First-principles data

crystal  symmetry  system  method  remark  net spin moment [Bohr magnetons per atom]
CoCu$_4$Pt (11$\bar{2}$0)  P$\bar{3}$m1  7.8 Å thick film  BEEF-vdW  -  0.3
RuRhCoAl  P3m1  (11-20) surface, 6.8 Å film  HISS  -  1.2
double perovskite CoLa$_2$O$_6$Pt (010)  -  5.8 Å thick film  HISS  -  0.3
MnTe2  P-3m1  -  r2SCAN+rVV10  -  1.0
AgCo$_2$Cu  I4/mmm  -  DFT-PBEsol  -  0.9
Co$_2$CrGe Heusler alloy  -  -  DFT-r2SCAN  -  1.0
Er$_2$O$_2$Se (erbium oxyselenide)  P$\bar{3}$m1  -  DFT-r2SCAN  doubtful: the cell isn't fully relaxed  1.2
O$_3$TiV (100)  P2$_1$/m  9.1 Å thick film  DFT-r2SCAN  -  0.5
Ba$_2$NiO$_6$U  Fm$\bar{3}$m  -  HISS  -  0.2
Co2PdNi4  R-3m  (11-20) surface, 3.8 Å film  r2SCAN+rVV10  -  1.1
CoMo$_2$Ni  I4/mmm  -  DFT (LDA)  -  0.0
Al$_2$GaIn$_3$Mn$_6$  Cm  -  DFT-r2SCAN  -  1.8